With HISS, we obtain for the Zr3Te (110) surface (P4/mmm, #123) (7.8 Å thick layer) (remark: doubtful: it includes the strain energy of another functional's geometry) a surface energy of 1.49 J/m².

With SevenNet-l3i5 (machine-learned potential), we obtain for the Y3Pd2 (100) surface (P4/mbm, #127) (15.4 Å thick layer) a surface energy of 0.76 J/m².

Calculations on the BeZnS2 (100) surface (Pmn21, #31) (10.8 Å thick layer) with rev-vdW-DF2+U (remark: doubtful: it includes the strain energy of another functional's geometry) yield a surface energy of 0.70 J/m².

Calculations on the (001) surface of RbAuBr4 (P21/c) (4.4 Å film) with mBEEF (remark: doubtful: it includes the strain energy of another functional's geometry) yield a surface energy of 0.10 J/m².